Simulation summary

## Li2NdCuOSeS [Pmmn]
HSE06 results
remark: 4f levels left out
calculated band gap: 3.00 eV

## Ca₁₁Co₈PdGe₁₂O₄₈ [C2]
r2SCAN+U results
calculated least direct gap: 1.32 eV

## Zr3Pb2N2 [R-3m]
r²SCAN results
formation energy: -1.12 eV per atom

## Co₄IrPd₄ [C2/m]
r²SCAN results
magnetic moment: 1.16 μB per atom